fourfold-coordinated vacancy adjacent to Sc in HfO₂ at Δμ(O) = −2 eV / r2SCAN (Freysoldt) / E_rel (first electron): 1.09 eV / optical depth of the first trapped electron: 2.93 eV
AlRh₃BaP₂(001) slab in P4/nmm / DFT (r2SCAN) / surface energy: 0.73 J/m²